DFT results

compound  space group  theory  net magnetic moment μ [Bohr magnetons per atom]
F4VZn  I4_1md  r2SCAN  0.00
Ca4CoO5  R-3m  r²SCAN+U+rVV10  0.00
Mn5PSi2  I4/mcm  r2SCAN  0.00
AuLaPt  Pnma  r2SCAN  0.00
Ag2FeO3  C2/m  PBE+U  0.00
Hg3S10Sr7  Pm  r2SCAN  0.00
CsGaS4Si  I222  PBE  0.00
Br6Cs2NaSb  Fm-3m  r2SCAN  0.00